Calculated properties

Q: What does optB88-vdW//rev-vdW-DF2 give for CH adlayer on the Co/Si-terminated CoSi2(110) surface (1.21 nm² surface supercell) (remark: not checked against measurements)?
A: The E_form per adsorbate (mean, 0.8 nm⁻², reference states CH4(g), H2(g)) is 1.07 eV, the E_form per adsorbate (mean, 2.5 nm⁻², reference states CH4(g), H2(g)) is 1.25 eV and the E_form per adsorbate (mean, 4.9 nm⁻², reference states CH4(g), H2(g)) is 1.29 eV.